Q: What does PBEsol give for Al4Ba in #139 (+1.5% biaxial strain parallel to (001), zero out-of-plane strain)?
A: The wavenumber of the lowest-lying optical phonon at the Brillouin zone centre (negative if imaginary) is 71.65 cm⁻¹.

Task: estimate the r2SCAN result for MoTlF6 in Fm-3m.
Answer: DOS within ~0.2 eV of E_F 1.040 states/eV per atom, spin polarization near the Fermi level 100 % and largest local magnetic moment (spin contribution) 0.882 Bohr magnetons

Task: estimate the PBEsol result for Mn3TaZr2 in #123 ([001] axis strained uniaxially by +1.6%).
Answer: a 3.084 Å, c-axis length 9.500 Å, ρ 9.708 g/cm3, average nearest-neighbor distance ⟨d_NN⟩ 2.670 Å, shortest Zr–neighbor distance in the first coordination shell 2.709 Å and largest Zr–ligand distance in the first coordination shell 2.748 Å

Task: estimate the rVV10 result for ordered Sn0.75Si0.75Ge0.5C in #156.
Answer: formation energy per atom 0.5 eV per atom